1. ScPd2Zn3 [P6/mmm]: LAK near-Fermi-level density of states (DOS, window half-width ≈ 0.4 eV) 0.534 states/eV per atom